Simulation summary

indium(I) bromide in Cmcm, -1% uniaxial strain along [100]
functional: rev-vdW-DF2
lowest optical phonon at the zone centre (negative if imaginary): 24.01 cm⁻¹

Ga3AlP4 in P3m1
functional: DFT (LDA)
volume: 20.1 Å³ per atom